First-principles data

According to PET-OMAD-S (machine-learned potential), Ru₄AlSi₃ (Im-3m) (remark: doubtful: the cell and its end members may not have kept one structure) has a RuAl–RuSi mixing energy (Pm-3m endmembers as reference) of -54.34 meV per atom.